First-principles data

r2SCAN with a full core hole run on non-crystalline InGaZnO4 formed by cooling at 270 kelvin per picosecond, O atom (of a hydroxyl; neighbours Ga at 1.87 Å (which has 4 O), In at 2.14 Å (6 O); H at 1.022 Å; 1.02 Å from the defect) at interstitial H (charge +1; as a hydroxyl; nearest metals Ga at 2.3 Å, Zn at 2.5 Å, Zn at 2.7 Å, In at 2.8 Å and In at 3.5 Å) (remark: such values missed their lab check; a learned potential made the glass; includes a lasting rearrangement of the glass) finished: O K-edge absorption onset shift relative to the same atom without the defect = 1.50 eV, change in oxygen K-edge X-ray absorption centroid energy from that of the same atom without the defect = 1.16 eV